DFT results

When rock-salt sodium bromide (at 6 gigapascals) is calculated with RPBE, the electron effective mass is 0.32 m_0.
We ran PBEsol on Ga3BP4 [R3m, No. 160] and found that its electron effective mass is 0.25 m_0.
We ran PBEsol on Sc2ZnO4 [Fd-3m, No. 227] and found that its electron effective mass is 0.43 m_0.
When a two-dimensional structure of Sb2SSeI2 (strained +3% along both in-plane axes) is calculated with PBE+D3(BJ), the electron effective mass is 0.42 m_0.